Calculated properties

We ran HSE06 on an O vacancy with 2 added F near the interface of Al₂O₃ on As-terminated In₀.₅Ga₀.₅As(001) (depth 1.0 Å into a-Al₂O₃ above interface 1, the upper In₀.₅Ga₀.₅As(001) face with As termination) (remark: one site in one model; shallow levels aren't counted) and found that its stable charge across the gap of In0.5Ga0.5As is 0.00 e.